DFT results

| formula | space group | system | theory | remark | result |
|---|---|---|---|---|---|
| zinc-blende silicon carbide | - | -2.4% [110] uniaxial strain, lateral dimensions fixed | DFT (PBEsol) | - | average nearest-neighbor distance ⟨dNN⟩ 1.863 Å; smallest first-neighbour distance of carbon 1.863 Å; longest C–neighbour distance in the first coordination sphere 1.879 Å |
| PtRuAgAl | I-4m2 | on the lattice of TiRuAgAl | DFT (PBEsol) | - | average nearest-neighbor distance ⟨dNN⟩ 2.640 Å; ⟨dNN⟩ (Pt site, 12-fold coordination) 2.767 Å |
| AlB2-type TiB2 | P6/mmm | -4.5% biaxial strain in the (0001) plane, other dimensions held | DFT (PBEsol) | - | average nearest-neighbor distance ⟨dNN⟩ 1.877 Å; smallest first-neighbour distance of boron 1.664 Å; longest B–neighbour distance in the first coordination sphere 1.664 Å |
| B1 niobium carbide | - | +2.4% [110] uniaxial strain, lateral dimensions fixed | DFT (PBEsol) | - | average nearest-neighbor distance ⟨dNN⟩ 2.225 Å; smallest first-neighbour distance of carbon 2.225 Å; longest C–neighbour distance in the first coordination sphere 2.252 Å |
| sodium yttrium sulfide | R-3m | in the NaInS₂ lattice | DFT (PBEsol) | - | average nearest-neighbor distance ⟨dNN⟩ 2.717 Å; ⟨dNN⟩ (Y site, 6-fold coordination) 2.683 Å |
| Ga2PAs | P-4m2 | on the lattice of In2PAs | DFT (PBEsol) | - | average nearest-neighbor distance ⟨dNN⟩ 2.575 Å; ⟨dNN⟩ (Ga site, 4-fold coordination) 2.589 Å |
| SrGaSiH | P3m1 | +3.6% biaxial strain in the (0001) plane, other dimensions held | DFT (PBEsol) | doubtful | average nearest-neighbor distance ⟨dNN⟩ 2.139 Å; smallest first-neighbour distance of hydrogen 1.753 Å; longest H–neighbour distance in the first coordination sphere 1.753 Å |
| purple plague (AuAl₂) | Fm-3m | +1.6% (110) biaxial strain, out-of-plane dimension fixed | DFT (PBEsol) | - | average nearest-neighbor distance ⟨dNN⟩ 2.623 Å; smallest first-neighbour distance of gold 2.623 Å; longest Au–neighbour distance in the first coordination sphere 2.631 Å |
| fluorite-type lanthanum dihydride | Fm-3m | +1% (001) biaxial strain, out-of-plane dimension fixed | DFT (PBEsol) | - | average nearest-neighbor distance ⟨dNN⟩ 2.439 Å; smallest first-neighbour distance of lanthanum 2.439 Å; longest La–neighbour distance in the first coordination sphere 2.439 Å |
| AgMo | Pmma | in the MoIr lattice | DFT (PBEsol) | - | average nearest-neighbor distance ⟨dNN⟩ 2.614 Å; ⟨dNN⟩ (Ag site, 12-fold coordination) 2.744 Å |
| rock-salt LaP | Fm-3m | +1.5% uniaxial strain along [001], other dimensions held | DFT (r2SCAN) | - | average nearest-neighbor distance ⟨dNN⟩ 3.036 Å; smallest first-neighbour distance of phosphorus 3.036 Å; longest P–neighbour distance in the first coordination sphere 3.081 Å |
| GaAl2PSb2 | P3m1 | on the lattice of GaAl2PAs2 | DFT (PBEsol) | - | average nearest-neighbor distance ⟨dNN⟩ 2.385 Å; ⟨dNN⟩ (Sb site, 4-fold coordination) 2.487 Å |
| AlTa₂Ti | P4/mmm | in the TiW₂Al lattice | DFT (PBEsol) | - | average nearest-neighbor distance ⟨dNN⟩ 2.728 Å; ⟨dNN⟩ (Ta site, 14-fold coordination) 2.908 Å |
| HfSiC2 | R3m | +2.4% biaxial strain in the (0001) plane, other dimensions held | DFT (r2SCAN) | - | average nearest-neighbor distance ⟨dNN⟩ 1.990 Å; smallest first-neighbour distance of hafnium 2.124 Å; longest Hf–neighbour distance in the first coordination sphere 2.222 Å |
| TaWMoAs3 | P3m1 | on the lattice of TaWMoP3 | DFT (PBEsol) | - | average nearest-neighbor distance ⟨dNN⟩ 2.458 Å; ⟨dNN⟩ (As site, 6-fold coordination) 2.467 Å |
| Zn2STe | P3m1 | -3% biaxial strain in the (0001) plane, other dimensions held | DFT (PBEsol) | - | average nearest-neighbor distance ⟨dNN⟩ 2.357 Å; smallest first-neighbour distance of tellurium 2.521 Å; longest Te–neighbour distance in the first coordination sphere 2.593 Å |
| AlInP₂ | P-4m2 | +1.6% [110] uniaxial strain, lateral dimensions fixed | DFT (PBEsol) | - | average nearest-neighbor distance ⟨dNN⟩ 2.433 Å; smallest first-neighbour distance of phosphorus 2.398 Å; longest P–neighbour distance in the first coordination sphere 2.541 Å |
| PdF2 | P42/mnm | on the lattice of ZnF2 | DFT (PBEsol) | - | average nearest-neighbor distance ⟨dNN⟩ 1.974 Å; ⟨dNN⟩ (Pd site, 6-fold coordination) 2.040 Å |
| LuRbS₂ | R-3m | in the RbLaS₂ lattice | DFT (PBEsol) | - | average nearest-neighbor distance ⟨dNN⟩ 2.969 Å; ⟨dNN⟩ (Lu site, 6-fold coordination) 2.807 Å |
| A15 Cr₃Ge | - | in the Cr₃Si lattice | DFT (PBEsol) | - | average nearest-neighbor distance ⟨dNN⟩ 2.298 Å; ⟨dNN⟩ (Ge site, 12-fold coordination) 2.496 Å |
| CoSn | Pm-3m | on the lattice of CoGa | DFT (PBEsol) | - | average nearest-neighbor distance ⟨dNN⟩ 2.459 Å; ⟨dNN⟩ (Sn site, 8-fold coordination) 2.459 Å |
| ε-tantalum nitride | P-62m | shear strain of +3% between the [11-20] and [1-100] directions | DFT (PBEsol) | - | average nearest-neighbor distance ⟨dNN⟩ 2.072 Å; smallest first-neighbour distance of tantalum 2.026 Å; longest Ta–neighbour distance in the first coordination sphere 2.162 Å |
| TiHf₂CN₂ | P-3m1 | in the Hf₂ZrCN₂ lattice | DFT (PBEsol) | - | average nearest-neighbor distance ⟨dNN⟩ 2.265 Å; ⟨dNN⟩ (Ti site, 6-fold coordination) 2.229 Å |
| WRu2In | Fm-3m | on the lattice of WRu2Al | DFT (PBEsol) | - | average nearest-neighbor distance ⟨dNN⟩ 2.628 Å; ⟨dNN⟩ (In site, 8-fold coordination) 2.628 Å |
| AlTi₂C MAX phase | P6₃/mmc | in the Ti₂GaC lattice | DFT (PBEsol) | - | average nearest-neighbor distance ⟨dNN⟩ 2.268 Å; ⟨dNN⟩ (Al site, 12-fold coordination) 2.931 Å |
| rock-salt HfN | Fm-3m | -3.6% biaxial strain in the (110) plane, other dimensions held | DFT (PBEsol) | - | average nearest-neighbor distance ⟨dNN⟩ 2.170 Å; smallest first-neighbour distance of hafnium 2.170 Å; longest Hf–neighbour distance in the first coordination sphere 2.211 Å |
| AlB2-type scandium diboride | - | shear strain of +4.5% between the [11-20] and [0001] directions | DFT (PBEsol) | - | average nearest-neighbor distance ⟨dNN⟩ 2.023 Å; smallest first-neighbour distance of boron 1.805 Å; longest B–neighbour distance in the first coordination sphere 1.806 Å |
| HgLu | Pm-3m | in the LuAu lattice | DFT (PBEsol) | - | average nearest-neighbor distance ⟨dNN⟩ 3.011 Å; ⟨dNN⟩ (Hg site, 8-fold coordination) 3.011 Å |
| c-boron nitride | - | +3% (001) biaxial strain, out-of-plane dimension fixed | DFT (PBEsol) | - | average nearest-neighbor distance ⟨dNN⟩ 1.594 Å; smallest first-neighbour distance of boron 1.594 Å; longest B–neighbour distance in the first coordination sphere 1.594 Å |
| Al₃NP₂ | Imm2 | in the Ga₃NP₂ lattice | DFT (PBEsol) | - | average nearest-neighbor distance ⟨dNN⟩ 2.078 Å; average distance from the Al site to the atoms in its nearest-neighbour shell 2.111 Å |
| Al₃Cu₂ | P-3m1 | +2% (0001) biaxial strain, out-of-plane dimension fixed | DFT (PBEsol) | - | average nearest-neighbor distance ⟨dNN⟩ 2.470 Å; smallest first-neighbour distance of aluminum 2.453 Å; longest Al–neighbour distance in the first coordination sphere 2.982 Å |
| In2Ni | I4/mcm | on the lattice of Zr2Ni | DFT (PBEsol) | - | average nearest-neighbor distance ⟨dNN⟩ 2.666 Å; ⟨dNN⟩ (In site, 15-fold coordination) 3.120 Å |